| Compound | Space group | System | Functional | Remark | Result |
|---|---|---|---|---|---|
| single Hf atom adsorbed on Pt(111) | - | - | r²SCAN+rVV10 | this method missed its lab check on metal adatoms; the program warned about an electronic state | adsorption energy relative to the free atom (negative = bound) -8.505 eV |
| hexagonal La2O3 | P-3m1 | defect pair of Ge incorporated on the La sublattice and Ge incorporated on the La sublattice (Ge_La–Ge_La), charge -1, spin 1/2, about C1 symmetry, nucleus: La with 7 O at 2.33 to 2.88 Å, 3.81 Å from the atom with the most spin | DD-PBE0 on HSE06 geometries | this charge is never the stable one; the isotropic part lacks core polarization | ¹³⁹La isotropic hyperfine coupling constant 46.2 MHz; lanthanum-139 axial hyperfine parameter b (with A∥ = a + 2b) 3.03 MHz |